With r2SCAN meta-GGA, we obtain for the N_O defect in amorphous In₂O₃ (charge 0, with N bonded to In at 2.11 Å, In at 2.24 Å, In at 2.27 Å, In at 2.38 Å) (remark: a learned potential made the glass) a Bader charge on that N atom of -1.15 e.
Calculations on low-density amorphous InGaZnO₄ (5.24 g/cm³) with one O atom replaced by N (charge 0, with N bonded to Ga at 1.86 Å, Ga at 1.89 Å, Zn at 1.96 Å) with r2SCAN meta-GGA (remark: a learned potential made the glass) yield a Bader charge on that N atom of -1.17 e.